Simulation summary

At the HSE level, the (010) dimagnesium tricarbide surface [C2/m, no. 12] (14.0 Å thick layer) shows a calculated energy gap of 2.47 eV.
According to HSE, the (110) PdNi2Zn3 surface [P4/mmm, no. 123] (7.8 Å thick layer) (remark: doubtful: it includes the strain energy of another functional's geometry) has a surface energy γ of 1.57 J/m^2.
According to HSE, the (11-20) LaNiCuGa surface [R3m, no. 160] (8.4 Å thick layer) has a vacuum work function of 3.56 eV.
At the GGA-PBEsol level, a substitutional Hg impurity at the Al site (next to 2 Ni and 6 Ru) in Ru6NiAl7 [R-3, no. 148] (1/14 substitution) shows a substitutional energy of 2.92 eV.
At the PET-OMat-S (machine-learned potential) level, the (11-20) Sc2SbSe surface [P-6m2, no. 187] (9.8 Å thick layer) shows a surface energy γ of 0.85 J/m^2.
At the MACE-MPA-0 (machine-learned potential) level, Fe9PtPd2 [P-3m1, no. 164] shows a G_Hill of 40.24 GPa, an E_VRH of 110.7 GPa, a C11 of 237.1 GPa, a C12 of 115.9 GPa, a C13 of 91.43 GPa and a C33 of 259.1 GPa.
At the EV93 level, the (100) surface of Sc2SbS [Pnma] (9.9 Å film) shows a density of electronic states g(E) within roughly 0.2 eV on either side of the Fermi level of 0.534 states/eV per atom.
According to GGA-PBEsol, the (110) Ti4CoZn3 surface [P4/mmm, no. 123] (8.5 Å thick layer) has a vacuum work function of 4.29 eV.
According to DFT-LDA, a neutral Si vacancy (site 6 of 12) in GeSi12C3 [P1] (32-atom cell, from the pure elements) (remark: doubtful: it includes the strain energy of another functional's geometry) has a ΔE_f of 1.87 eV.
At the SOGGA11 level, Co3NiAg2Al15 [Cm] shows a calculated energy gap of 0.00 eV.
At the optB86b-vdW level, ScCu2AlGa2 [Cccm, no. 66] shows a density of electronic states g(E) within roughly 0.4 eV on either side of the Fermi level of 0.310 states/eV per atom.
According to SevenNet-l3i5 (machine-learned potential), Sr2Mn4Si3Ge [Amm2, no. 38] (remark: doubtful: it relaxed to a cell whose proportions differ from the given one's by over 8%) has an E_f of -0.36 eV per atom.
At the MS2 level, a substitutional Ge impurity at the Si site in Al2SiO5 [Pnnm, no. 58] (1/4 substitution) (remark: doubtful: it includes the strain energy of another functional's geometry) shows a substitutional energy of 3.23 eV.
According to HSE, gallium(II) oxide [Immm, no. 71] has a calculated energy gap of 3.00 eV.
According to HSE12s, a (110) surface slab of Zr3Ti2Zn (around 9 angstroms thick, outermost titanium swapped out for hafnium) has a net magnetic moment μ of 0.18 Bohr magnetons per atom.
According to MS0, Ag2SiTe3 [Cc] (remark: doubtful: it includes the strain energy of another functional's geometry) has an E_f of -0.06 eV per atom.
At the HSE level, Sr8ZnAg [Cmmm, no. 65] shows a cell volume per atom of 46.0 Å³/atom.
According to rev-vdW-DF2, Nb substituting for Si (site 2 of 2) in SiSe2 [P21/c] (1 in 8) has a total magnetization of the cell of 1 μ_B and a largest on-site spin moment of 0.655 μ_B.
According to GGA-PBEsol, a neutral Zn vacancy (site 2 of 5) in MgZn5S3Te3 [P3m1, no. 156] (36-atom cell, μ_i = μ_i(pure element)) has a ΔE_f of 1.76 eV.
At the MACE-MPA-0+D3(BJ) (machine-learned potential) level, Cu2HgSiSe2Te2 [Aem2, no. 39] shows a cell volume per atom of 25.1 Å³/atom.
According to HSE, the (11-20) surface of Sr2AsCl [R-3m] (11.1 Å film) has an EA of 2.42 eV.
At the HSE level, caesium carbonate [P21/c, no. 14] shows a calculated largest eigenvalue gap in the neighborhood of the Fermi level of 5.048 eV and a calculated HOMO-LUMO energy gap ΔE_HL of 5.048 eV.
According to HSE, the (10-10) AuBi surface [P63/mmc, no. 194] (11.9 Å thick layer) has a calculated energy gap of 0.00 eV.
According to PET-MAD-S 1.6 (machine-learned potential), a neutral Ta vacancy in TiTaCu2Ge4 [P4mm, no. 99] (32-atom cell, μ_i = μ_i(pure element)) has a ΔE_f of 1.75 eV.